transition-state theory on optB88-vdW//r²SCAN+rVV10 (no better than guessing on published processes) gives the initial uptake of tricarbonyl(trimethylenemethane)ruthenium after the inhibitor thiophene (100 Pa; a layer with a one-molecule gap in each cell wherever it stays) on bare Ru(0001) versus methylated amorphous SiO₂ (SiOCH model) with 2.8 Si-CH₃ per nm² and 1.4 OH per nm² (under 10 Pa of precursor) (remark: r2SCAN+rVV10 missed its lab check on sticking probabilities; first steps on ideal surfaces, not a film's selectivity; one patch of a glass that a learned potential made; the limits are for a further step that takes 1 s or no time; the slab may have a lower form; this approach missed its lab check on selectivity; uptake on Ru(0001) is rough; uptake on SiOCH may be too low) a lower limit of log10 of the uptake rate on Ru(0001) over that on SiOCH (250 °C) of 5.9, a lower limit of log10 of the uptake rate on Ru(0001) over that on SiOCH (350 °C) of 4.9, a upper limit of log10 of the uptake rate on Ru(0001) over that on SiOCH (250 °C) of 7.5 and a upper limit of log10 of the uptake rate on Ru(0001) over that on SiOCH (350 °C) of 8.4.